Computed values

Compound & Symmetry & Case & Method & Remark & Result \\
\hline
diamond cubic Si & Fd-3m & N on Si's site next to interstitial N, charge 0, C2 symmetry, local vibrational mode: the 2nd highest of 4, shared by the defect's N and N & HSE06 at r2SCAN's lattice & - & harmonic vibrational frequency (64-site supercell, single k-point) 788 cm^-1 \\
amorphous SiO2 surface with 4.1 OH groups per nm² & - & band of the O-H stretch of hydrogen-bonded OH bonded to Si (the lower in wavenumber of 2 such; one mode per cell) at the reacting site after the step O-SiHCl2* + H2O → O-SiHCl(OH)* + HCl (earlier: SiHCl3 binds at O-H and loses Cl as HCl), 1.5 nm² cell & GGA-PBEsol & such values missed their lab check in r2SCAN+rVV10; one small patch, and a learned potential made the glass; the product may have lower forms & harmonic normal-mode frequency 2822 cm^-1 \\